DFT results

compound; symmetry; system; functional; remark; result
Ir(111) with adsorbed AlH₃(N(CH₃)₃); -; -; r²SCAN+rVV10//rev-vdW-DF2; the same calculation in rev-vdW-DF2 missed its lab check; "E_ads (negative if bound) -5.29 eV; reaction energy to form it from solid aluminum and gaseous CH₄, NH₃ and H₂ -2.36 eV"
gas-phase reaction ZnCp2 + H2O → ZnCp(OH) + CpH; -; -; transition-state theory on r²SCAN-D4//PBE0-D3(BJ); "not checked against measurements; the saddle lies below the separated products; the barrier from the reactants' complex may be much higher"; "log10 k_eff (s⁻¹) per molecule at 100 Pa co-reactant pressure and 200 °C 1.7; log10 k_eff (s⁻¹) per molecule at 100 Pa co-reactant pressure and 300 °C 1.7; log10 k_eff (s⁻¹) per molecule at 100 Pa co-reactant pressure and 400 °C 1.8"
AbA BcB-stacked WSe₂ bilayer at 0° twist; -; compressed along the stacking direction at 4 GPa, stacking written bottom first, anions in caps; rev-vdW-DF2; not checked against measurements; "VBM relative to the vacuum level above -5.023 eV; CBM vs. vacuum (top surface) -3.931 eV"
dititanium nitride; #136; migration of the C interstitial, at rest C takes a site of N and pushes that atom out, at the highest saddle for diffusion in three dimensions, C next to 3 Ti, host N displaced off the lattice sites; r2SCAN; -; "d_min(C-Ti) 1.91 angstrom; distance from C to the nearest ideal N lattice site (vacant) 1.29 angstrom; C jump distance 2.21 angstrom"
decomposition CH₃CH(CH₃)NC(CH₃)NC(CH₂)CH₃* → CH₃C(CH₂)NC(CH₃)NC(CH₃)CH₃* + H* over Ni-terminated δ-Ni₂Si(100), indexed with b < a < c; -; -; harmonic transition-state theory on RPBE//rev-vdW-DF2; -; "lg(k_fwd/s⁻¹) at 200 °C 2.0; lg(k_fwd/s⁻¹) at 300 °C 4.0; lg(k_fwd/s⁻¹) at 400 °C 5.4; log10 of the reverse rate constant in s⁻¹ at 300 °C, per site at unit coverages 7.3"
Mo on Ta's site in amorphous TaN; -; mean over sites; RPBE on r²SCAN geometries; "not checked against measurements; a learned potential made the glass; other atoms move most in some hops; some hops don't start from their lowest state; the electronic state varies in some hops; some hops differ from the host atom's; sites were chosen for an easy hop of the host's atom"; ΔQ relative to Ta self-diffusion (ΔE_m − E_b, vacancy mechanism, E_b > 0 for attraction) -0.20 eV
the reaction PH2* → PH* + H* on Ni/Si-terminated NiSi(010) (axes b < a < c); -; -; r²SCAN+rVV10//rev-vdW-DF2; not checked against measurements; reaction energy for separately adsorbed reactants and products -0.81 eV
bare Co(0001); -; "MoO2Cl2 adsorbed on a full inhibitor layer of (dimethylamino)trimethylsilane (bound by SiMe3(NMe2) → SiC5H14N* + ½ H2; 2.0 per nm²), less one molecule per cell,, 1.47 nm² cell, gas at 10 Pa"; transition-state theory on r²SCAN+rVV10; "not checked against measurements; with estimated vibrations"; log10(equilibrium coverage) of the molecularly adsorbed species at 400 °C, as a fraction of sites and with reactions neglected 0.0